First-principles data

crystal  space group  method  result
hexagonal hafnium rhodium selenide Hf6RhSe2  #189  r2SCAN  states at Fermi level with spin-orbit coupling 0.51 per eV per atom
Hf2TaFe5B2  P4/mbm  r2SCAN  states at Fermi level with spin-orbit coupling 0.17 per eV per atom; cohesive energy with spin-orbit coupling 5.79 eV/atom
tetragonal calcium platinum zinc germanide Ca2PtZn3Ge4  #115  r2SCAN  states at Fermi level with spin-orbit coupling 0.34 per eV per atom
cubic strontium tin ruthenium oxide Sr2SnRuO6  #225  r2SCAN  states at Fermi level with spin-orbit coupling 0.09 per eV per atom
tetragonal scandium palladium telluride Sc2Pd9Te  #123  r2SCAN  states at Fermi level with spin-orbit coupling 0.52 per eV per atom
tetragonal HfPd7 intermetallic  #139  r2SCAN  states at Fermi level with spin-orbit coupling 0.72 per eV per atom
monoclinic AsSb2Sc4Te  #10  r2SCAN  states at Fermi level with spin-orbit coupling 0.29 per eV per atom
tetragonal hafnium nickel arsenide HfNi5As  #123  r2SCAN  states at Fermi level with spin-orbit coupling 0.55 per eV per atom
hexagonal hafnium gold silicide Hf3Au4Si2  #189  r2SCAN  states at Fermi level with spin-orbit coupling 0.32 per eV per atom
AuGe5Se4  I4/mmm  r2SCAN  states at Fermi level with spin-orbit coupling 0.21 per eV per atom
orthorhombic Ag5Au3 intermetallic  #65  r2SCAN  states at Fermi level with spin-orbit coupling 0.24 per eV per atom
monoclinic Nb2VW8 intermetallic  #12  r2SCAN  states at Fermi level with spin-orbit coupling 0.40 per eV per atom; cohesive energy with spin-orbit coupling 7.15 eV/atom
monoclinic nickel indium antimonide Ni8In2Sb  #12  r2SCAN  states at Fermi level with spin-orbit coupling 0.82 per eV per atom
monoclinic Ba3Zn4Sn2 intermetallic  #12  r2SCAN  states at Fermi level with spin-orbit coupling 0.43 per eV per atom
monoclinic Ca2AuGa3 intermetallic  #8  r2SCAN  states at Fermi level with spin-orbit coupling 0.40 per eV per atom
tetragonal Y2Au4ZnIn intermetallic  #123  r2SCAN  states at Fermi level with spin-orbit coupling 0.41 per eV per atom